Calculated properties

With r2SCAN, we obtain for KCuTiSeS2 [P21/m] a Cu 3d contribution to N(EF) in states per eV per Cu atom of 0.048, a Ti 3d contribution to N(EF) in states per eV per Ti atom of 0.28, a Se 4p contribution to N(EF) in states per eV per Se atom of 0.078 and a S 3p contribution to N(EF) in states per eV per S atom of 0.017.

Calculations on Hf2Mn3Ga [P63/mmc] with r2SCAN yield a Hf 5d contribution to N(EF) in states per eV per Hf atom of 0.80, a Mn 3d contribution to N(EF) in states per eV per Mn atom of 0.62, a Ga 4s contribution to N(EF) in states per eV per Ga atom of 0.019 and a Ga 4p contribution to N(EF) in states per eV per Ga atom of 0.40.

With r2SCAN, we obtain for Ba2Ga4Al [P21/m] a Ba 5d contribution to N(EF) in states per eV per Ba atom of 0.38, a Ga 4s contribution to N(EF) in states per eV per Ga atom of 0.046, a Ga 4p contribution to N(EF) in states per eV per Ga atom of 0.29 and an Al 3p contribution to N(EF) in states per eV per Al atom of 0.38.

Calculations on La2Ni2Cu3 [C2/m] with r2SCAN yield a La 5d contribution to N(EF) in states per eV per La atom of 0.73, a La 4f contribution to N(EF) in states per eV per La atom of 0.071, a Ni 3d contribution to N(EF) in states per eV per Ni atom of 0.50 and a Cu 3d contribution to N(EF) in states per eV per Cu atom of 0.092.

With r2SCAN, we obtain for LaMgIn2Al [I-4m2] a La 5d contribution to N(EF) in states per eV per La atom of 1.07, a La 4f contribution to N(EF) in states per eV per La atom of 0.20, an In 5s contribution to N(EF) in states per eV per In atom of 0.15, an In 5p contribution to N(EF) in states per eV per In atom of 0.30 and an Al 3p contribution to N(EF) in states per eV per Al atom of 0.24.

With r2SCAN, we obtain for NiPd2Te4 [C2/m] a Ni 3d contribution to N(EF) in states per eV per Ni atom of 0.53, a Pd 4d contribution to N(EF) in states per eV per Pd atom of 0.31, a Te 5s contribution to N(EF) in states per eV per Te atom of 0.035 and a Te 5p contribution to N(EF) in states per eV per Te atom of 0.49.

With r2SCAN, we obtain for LaAgIn2 [Cmcm] a La 5d contribution to N(EF) in states per eV per La atom of 1.01, a La 4f contribution to N(EF) in states per eV per La atom of 0.083, an Ag 4d contribution to N(EF) in states per eV per Ag atom of 0.072, an In 5s contribution to N(EF) in states per eV per In atom of 0.026 and an In 5p contribution to N(EF) in states per eV per In atom of 0.45.

Calculations on AuAsTe [Ima2] with r²SCAN+rVV10 yield an Au 5d contribution to N(EF) in states per eV per Au atom of 0.11, an As 4s contribution to N(EF) in states per eV per As atom of 0.029, an As 4p contribution to N(EF) in states per eV per As atom of 0.33, a Te 5s contribution to N(EF) in states per eV per Te atom of 0.014 and a Te 5p contribution to N(EF) in states per eV per Te atom of 0.38.